Calculated properties

According to r2SCAN meta-GGA, a Be–Mg defect pair (Be_{In}–Mg_{In}) in indium(III) phosphide (charge 0, Cs symmetry, local vibrational mode: the 4th highest of 11 found about its light atoms, mainly a stretch of P-Mg) (remark: the defect has a further local mode, which wasn't calculated; further local modes may be missing) has a ²⁴Mg → ²⁶Mg isotope shift of the harmonic frequency (defect Mg atom substituted) of -6.4 1/cm.

At the HSE06 hybrid DFT level, a Ti–H defect pair (Ti_{Al}–H_{i}) in aluminum nitride (total spin moment of 0 μB in the +2 charge state and 1 μB in the +1 charge state, with a metastable structure in the +2 charge state) (remark: one charge is never the lowest (negative U); the pair isn't bound at some charges; such values missed their lab check) shows a full width at half maximum of the emission band at 0 K for electron capture at charge +2 of 0.61 eV and a free-to-bound emission linewidth at 0 K (hole capture in charge state +1) of 0.59 eV.

According to RPBE, a single Zn adatom at an A step (with a square microfacet) of Rh(111) has an energy change on moving from the terrace to the foot of the step of -0.718 eV.

According to LAK on r²SCAN geometries, an O atom (bonded to 1 Ga and 2 Zn at 1.78 to 1.96 Å) in Ga-Zn-O in the amorphous phase (Ga:Zn at. ratio 1:1) (quenched, defect-free, sample ID 4) (remark: such values missed their lab check; a learned potential made the glass) has a ¹⁷O QCC (C_Q) of 4.07 MHz.

At the rev-vdW-DF2 + harmonic transition-state theory level, outdiffusion of oxygen at the ScSi(010) surface with Sc termination (axis convention c < a < b, Γ_O = 5.2 nm⁻² (3 atoms per cell), only the most weakly bound adatom moves, most stable site 2.15–4.3 Å deep → most stable site 0–2.15 Å deep) (remark: not checked against measurements; metastable, as a structure with a displaced host atom lies lower; rough, as the saddle is mainly a motion of other atoms; the saddle leads to a state with a displaced host atom) shows a decadic logarithm of the 200 °C rate coefficient in s⁻¹ of 4.2, a decadic logarithm of the 300 °C rate coefficient in s⁻¹ of 5.8 and a decadic logarithm of the 400 °C rate coefficient in s⁻¹ of 6.8.

According to optB86b-vdW, an antiparallel bilayer of WGe2N4 midway between AbBcBbA BaAcAaB and AbBcBbA CbBaBbC stacking (stacking order: bottom → top, anions: uppercase) (remark: not checked against measurements) has a total energy minus that of the AbBcBbA BaAcAaB stacking of 35.81 meV per unit cell and a d_int (distance between the layers' facing atomic planes) of 2.975 Å.

According to r2SCAN meta-GGA, an O atom (neighbours Ga at 1.84 Å (which has 3 O), Zn at 1.88 Å (3 O), Zn at 1.97 Å (4 O); 2.92 Å from the defect) at an O vacancy holding one H (charge 0; as H on metal; the missing O was bonded to 3 Ga; nearest metals Ga at 2.2 Å, Ga at 2.3 Å, Ga at 2.4 Å, Ga at 2.7 Å and Zn at 3.0 Å) in Ga-Zn-O in the amorphous phase (Ga:Zn at. ratio 2:1) (remark: not checked against measurements; a learned potential made the glass; this form is never the stable one in HSE06) has an isotropic ¹⁷O hyperfine constant a_iso of -60.3 MHz, a ¹⁷O hyperfine coupling Axx (smallest-magnitude principal value) of -43.5 MHz, an intermediate-magnitude principal component of the oxygen-17 hyperfine interaction of -44.0 MHz and a principal ¹⁷O hyperfine coupling constant of largest magnitude of -93.3 MHz.

At the r²SCAN ΔSCF level, a Zn atom (neighbours O at 1.95, 2.00 and 2.00 Å; H at 1.68 Å; nearest metal In at 3.03 Å; 1.68 Å from the defect) at an O vacancy holding two H (charge 0; as two H on metals; the missing O was bonded to 2 In and 2 Zn; nearest metals Zn at 1.8 Å, In at 2.2 Å, In at 2.4 Å, Zn at 2.6 Å and Ga at 3.3 Å) in amorphous multicomponent oxide with In, Ga and Zn cations in a mole ratio of 1:1:2 (remark: not checked against measurements; a learned potential made the glass) shows a Zn 2p BE shift vs. mean Zn BE of the defect-free film of 0.27 eV.